{"formula": "amorphous SiO2 with 4.1 OH/nm²", "case": "reaction O-H* + AlMe2(OiPr) → O-AlMe(OiPr)* + CH4 (AlMe2(OiPr) = isopropoxodimethylaluminium), cell footprint 1.45 nm², gas pressure set to 10 Pa", "xc": "transition-state theory on ωB97M-V//r2SCAN+rVV10", "remark": "r2SCAN+rVV10 missed its lab check on sticking probabilities; one patch of a glass that a learned potential made; the adsorbed and transition states count from slightly different forms of the surface; the slab has a lower form; with estimated vibrations", "log10 of the forward rate constant from the adsorbed state (s⁻¹) at 250 °C": 4.9}
{"formula": "amorphous HfO2 with 6.7 OH/nm²", "case": "reaction MoCl5 → MoCl4* + Cl* at a full inhibitor layer of ethanol (bound by EtOH + OH* → C2H5O* + H2O; 5.9 per nm²), less one molecule per cell,, cell footprint 1.19 nm², gas pressure set to 10 Pa", "xc": "transition-state theory on optB88-vdW//r2SCAN+rVV10", "remark": "not checked against measurements; its electronic state is in doubt; one patch of a glass that a learned potential made; with estimated vibrations", "log10 of the forward rate constant from the adsorbed state (s⁻¹) at 400 °C": -2.5}
{"formula": "amorphous Al2O3 with 7.2 OH per nm²", "case": "reaction O-[C2H5]* + MoCl5 → O-MoCl4* + [C2H5]Cl at a full inhibitor layer of iodoethane (bound by EtI + H* → C2H5* + HI; 4.5 per nm²), less one molecule per cell,, 1.11 nm² cell, gas at 10 Pa", "xc": "transition-state theory on optB88-vdW//r2SCAN+rVV10", "remark": "not checked against measurements; one patch of a glass that a learned potential made; the slab has a lower form; with estimated vibrations", "log10 of the forward rate constant from the adsorbed state (s⁻¹) at 400 °C": 3.8}
{"formula": "W(110) (clean surface)", "case": "reaction HfCp(NMe2)3 → Hf(C5H5)(NMe2)2* + NMe2* (HfCp(NMe2)3 = (cyclopentadienyl)tris(dimethylamido)hafnium) at a full inhibitor layer of ethanethiol (bound by EtSH → C2H5S* + ½ H2; 6.1 per nm²), cell footprint 1.48 nm², gas pressure set to 10 Pa", "xc": "transition-state theory on rev-vdW-DF2//r2SCAN+rVV10", "remark": "not checked against measurements; from a constrained structure, not a true saddle; with estimated vibrations", "log10 of the forward rate constant from the adsorbed state (s⁻¹) at 250 °C": -45.6}
{"formula": "amorphous Si3N4 with 4.3 NH2 and 4.3 NH per 100 Å² of surface", "case": "reaction [CHO2]* + Hf(NMe2)4 → NMe2* + [CHO2]Hf(NMe2)3 (Hf(NMe2)4 = tetrakis(dimethylamido)hafnium) at a full inhibitor layer of HCOOH (bound by HCOOH + NH2* → CHO2* + NH3; 4.3 per nm²), cell footprint 1.16 nm², gas pressure set to 10 Pa", "xc": "transition-state theory on rev-vdW-DF2//r2SCAN+rVV10", "remark": "not checked against measurements; an unconfirmed saddle; its edge-sharing tetrahedra may be unusually reactive; one patch of a glass that a learned potential made; other bonds change too; the slab has a lower form; with estimated vibrations", "log10 of the forward rate constant from the adsorbed state (s⁻¹) at 250 °C": 3.3}
{"formula": "Ru(0001) (clean surface)", "case": "reaction Hf(NMe2)4 → C8H23HfN4* + H* (by C-H scission; Hf(NMe2)4 = tetrakis(dimethylamido)hafnium) at a full inhibitor layer of butylphosphonic acid (bound by BuPO3H2 → PC4H10O3* + ½ H2; 5.7 per nm²), less one molecule per cell,, cell footprint 1.57 nm², gas pressure set to 10 Pa", "xc": "transition-state theory on rev-vdW-DF2//r2SCAN+rVV10", "remark": "not checked against measurements; from a constrained structure, not a true saddle; the reference layer relaxed to a lower form; with estimated vibrations", "log10 of the forward rate constant from the adsorbed state (s⁻¹) at 250 °C": -34.4}